Computed values

Compound; Space group; Case; Functional; Result
RaSnAs2; I4/mcm; -; r²SCAN+rVV10; net spin moment 0.00 μB per atom
HfNiSi (101) surface; Pnma; NSP calculation; r2SCAN; vacuum work function 3.79 eV
ordered Ba0.25Sr0.75Te; Pm-3m; -; HSE06; computed electronic band gap 2.43 eV
RaBa14Bi6In6UO42; R-3; -; r²SCANh; net spin moment 0.00 μB per atom